Task: estimate the r2SCAN result for Ta14WSn (Cmmm, no. 65).
Answer: density of states at the Fermi level 1.06 per eV per atom

Q: What does r2SCAN give for Sr3MgZn2 (P4/mmm, no. 123)?
A: The density of states at the Fermi level is 0.71 per eV per atom.

Task: estimate the r2SCAN result for CaPdAg3 (P2_1/m, no. 11).
Answer: density of states at the Fermi level 0.31 per eV per atom

Task: estimate the r2SCAN result for NdPd2Ge (Pnma, no. 62).
Answer: density of states at the Fermi level 0.40 per eV per atom

Q: What does r2SCAN give for NiCu (Pnma, no. 62)?
A: The density of states at the Fermi level is 0.79 per eV per atom.

Q: What does r2SCAN give for Hf3SiC2 (P6_3/mmc, no. 194)?
A: The density of states at the Fermi level is 0.27 per eV per atom.

Task: estimate the r2SCAN result for YPtZn3 (Cmcm, no. 63).
Answer: density of states at the Fermi level 0.51 per eV per atom

Task: estimate the r2SCAN result for MgV5Ru6 (Immm, no. 71).
Answer: density of states at the Fermi level 0.78 per eV per atom

Task: estimate the r2SCAN result for Y4Ir3Ag (P4/mmm, no. 123).
Answer: density of states at the Fermi level 0.50 per eV per atom

Task: estimate the r²SCAN+U result for BaSr4Fe5O15 (Cmmm, no. 65).
Answer: density of states at the Fermi level 0.12 per eV per atom

Q: What does r2SCAN give for CuHfTiS4 (Imma, no. 74)?
A: The density of states at the Fermi level is 0.33 per eV per atom.

Task: estimate the r2SCAN result for TiNi4Pt (P6/mmm, no. 191).
Answer: density of states at the Fermi level 0.60 per eV per atom

Q: What does r2SCAN give for Y4MgPd5 (P4/mmm, no. 123)?
A: The density of states at the Fermi level is 0.46 per eV per atom.

Task: estimate the r2SCAN result for Y4IrAl12 (Im-3m, no. 229).
Answer: density of states at the Fermi level 0.27 per eV per atom

Task: estimate the r2SCAN result for FeRuAl2 (P4/mmm).
Answer: density of states at the Fermi level 0.46 per eV per atom

Q: What does r2SCAN give for Hf4Ni3P8 (P-4m2)?
A: The density of states at the Fermi level is 0.28 per eV per atom.

Q: What does r2SCAN give for TiMnCoGa (Pmmm, no. 47)?
A: The density of states at the Fermi level is 0.27 per eV per atom.

Task: estimate the r2SCAN result for gamma1-Cr5Al8 (I-43m, no. 217).
Answer: density of states at the Fermi level 0.34 per eV per atom

Task: estimate the r2SCAN result for La4RuSn2 (C2/m).
Answer: density of states at the Fermi level 0.66 per eV per atom

Task: estimate the r²SCAN+U result for Eu2FeVO6 (P21/c).
Answer: density of states at the Fermi level 0.97 per eV per atom

Task: estimate the r2SCAN result for YCu2As2O4Se2 (C2/m, no. 12).
Answer: density of states at the Fermi level 0.23 per eV per atom

Q: What does r²SCAN+rVV10 give for CaInSb (Cmcm, no. 63)?
A: The density of states at the Fermi level is 0.065 per eV per atom.

Q: What does r2SCAN give for TiTa3Nb2 (Cmmm)?
A: The density of states at the Fermi level is 1.33 per eV per atom.

Task: estimate the r2SCAN result for VFe5Pt6 (Cmmm, no. 65).
Answer: density of states at the Fermi level 0.52 per eV per atom

Q: What does r2SCAN give for LiZrPd (P4/nmm, no. 129)?
A: The density of states at the Fermi level is 0.38 per eV per atom.

Q: What does r²SCAN+rVV10 give for BiAlS (C2/m, no. 12)?
A: The density of states at the Fermi level is 0.074 per eV per atom.

Q: What does r2SCAN give for Dy3Co6Sn5 (Immm, no. 71)?
A: The density of states at the Fermi level is 0.61 per eV per atom.

Q: What does r²SCAN+rVV10 give for KRuP (P4/nmm)?
A: The density of states at the Fermi level is 0.34 per eV per atom.

Task: estimate the r2SCAN result for LaPdSn2 (P2_1/m, no. 11).
Answer: density of states at the Fermi level 0.40 per eV per atom

Task: estimate the r2SCAN result for Ca8RhBi2 (C2/m, no. 12).
Answer: density of states at the Fermi level 0.38 per eV per atom

Q: What does r2SCAN give for HfIn (P4/mmm, no. 123)?
A: The density of states at the Fermi level is 0.53 per eV per atom.

Q: What does r2SCAN give for Pd2As (Cmc21)?
A: The density of states at the Fermi level is 0.28 per eV per atom.